r2SCAN run on diamond-cubic Ge, defect pair of F in an interstitial position and a substitutional Al dopant, using measured cell parameters, net charge 0 finished: net atomic charge from Bader analysis for one Ge atom 2.6 Å from the center of the defect = -0.51 e, Bader charge of one Ge atom 2.7 Å from the defect center (lower value of the 2 types at that distance) = -0.53 e, Bader charge of one Ge atom 2.7 Å from the defect center (higher value of the 2 types at that distance) = 0.40 e, net atomic charge from Bader analysis for one Ge atom 2.8 Å from the center of the defect = -0.53 e, mean Bader charge per atom for 2 Ge atoms lying 3.8 Å from the defect center = -0.01 e, mean Bader charge per atom for 3 Ge atoms lying 3.9 Å from the defect center = 0.00 e